First-principles data

monoclinic ordered Cd0.8Zn0.2Se0.8S0.2 in No. 8 by Stillinger-Weber (force field) => volume 26.0 Å³/atom
LiAlO2 in P41212, (001) surface, 14.1 Å film by DFT-PBEsol => mean distance to the nearest neighbour 1.779 Å, distance between the film's outermost nuclei 12.74 Å, shortest distance between two atoms 1.671 Å
SnO, Sb substituting for Sn in a sheet, 25% Sb by DFT-PBEsol (remark: doubtful) => mean distance from the doped site to its 4 nearest neighbours 2.131 Å, change in area per atom 0.114 %
Sc5Al3N8 in Cmm2, neutral Sc vacancy (site 3 of 4), 32-atom cell, from the pure elements by LAK (remark: doubtful: it includes the strain energy of another functional's geometry) => formation energy 9.23 eV
monoclinic Fe3Co3PdPt2Ni3 in No. 6 by EAM (force field) => bulk modulus 174 GPa
Sn2GeSSe5 in Cm, sheet, 1 layer by r2SCAN+D3(BJ) => mean distance to the nearest neighbour 2.584 Å, height between the outermost atoms 3.225 Å, lattice constant a 3.730 Å, lattice constant b 19.28 Å
orthorhombic Ni3GeSi2 in No. 59 by DFT-PBE => elastic Debye temperature 416.8 K
orthorhombic YAl3N4 in No. 65 by DFT-PBE => bulk modulus 209 GPa